First-principles data

We ran ωB97M-V//r²SCAN+rVV10 on In(EtCp) adsorbed on α-cristobalite SiO2(101) with 4.9 single silanols per nm² (molecular adsorption, coverage 0.61 nm⁻²) (remark: the same calculation in r2SCAN+rVV10 missed its lab check) and found that its adsorption energy (negative if bound) is -0.80 eV.